* SiOCH, modeled as methylated amorphous SiO2 with 2.8 Si-CH3 and 1.4 OH per nm², reaction O-H* + Ta(NtBu)(NMe2)3 → O-Ta(NHtBu)(NMe2)3* (Ta(NtBu)(NMe2)3 = (tert-butylimido)tris(dimethylamido)tantalum) at a full inhibitor layer of (dimethylamino)trimethylsilane (bound by SiMe3(NMe2) + H* → SiC3H9* + C2H7N; 0.7 per nm²), 1.45 nm² slab cell, gas phase at 10 Pa: transition-state theory on r2SCAN+rVV10 (remark: not checked against measurements; one patch of a glass that a learned potential made; the slab may have a lower form; with estimated vibrations) log10 of the pre-exponential factor for the reaction from the adsorbed state in s⁻¹ at 250 °C 12.3, base-10 logarithm of the unimolecular rate constant from the adsorbed state in s⁻¹ at 250 °C 3.9